Relaxed structures from a DFT study of the gas-phase protolysis Ga(C2H5)2(OH) + H2O → Ga(C2H5)(OH)2 + C2H6

They can include metastable forms and fragments. Learned potentials proposed many of the starting structures.

A free molecule (4 C, 1 Ga, 11 H and 1 O atoms, singlet), relaxed in ωB97X-D3(BJ):
17
pbc="F F F"
Ga 0.193 0.346 0.614
C 0.196 0.518 -1.349
H -0.844 0.386 -1.698
H 0.748 -0.342 -1.767
C 0.777 1.839 -1.867
H 0.213 2.707 -1.487
H 1.825 1.972 -1.552
H 0.76 1.899 -2.968
C -0.447 -1.144 1.717
H 0.396 -1.487 2.342
H -1.186 -0.737 2.429
C -1.042 -2.307 0.914
H -1.905 -1.985 0.308
H -1.391 -3.127 1.564
H -0.306 -2.738 0.215
O 0.852 1.733 1.562
H 1.161 2.467 1.022

A free molecule (2 C, 1 Ga, 7 H and 2 O atoms, singlet), relaxed in ωB97X-D3(BJ):
12
pbc="F F F"
Ga -0.666 -0.604 0.789
C -0.254 0.964 -0.297
H -0.17 1.827 0.383
H -1.133 1.171 -0.93
C 1.012 0.809 -1.147
H 1.903 0.626 -0.523
H 1.216 1.712 -1.746
H 0.931 -0.035 -1.852
O -2.088 -0.7 1.865
H -2.146 -1.541 2.331
O 0.307 -2.114 0.845
H 1.087 -2.114 0.282

The reactants' complex (4 C, 1 Ga, 13 H and 2 O atoms, singlet), relaxed in ωB97X-D3(BJ):
20
pbc="F F F"
Ga -0.109 0.347 0.447
C -0.506 0.674 -1.456
H -1.544 1.044 -1.523
H -0.504 -0.286 -2.003
C 0.445 1.679 -2.118
H 0.462 2.634 -1.57
H 1.487 1.311 -2.137
H 0.171 1.895 -3.165
C -0.919 -0.971 1.665
H -0.278 -1.072 2.558
H -1.884 -0.577 2.029
C -1.124 -2.337 0.997
H -1.782 -2.261 0.115
H -1.578 -3.077 1.679
H -0.168 -2.762 0.648
O 0.737 1.804 1.232
H 0.562 1.911 2.171
O 2.002 -0.297 0.301
H 2.359 -0.231 -0.595
H 2.171 0.574 0.723
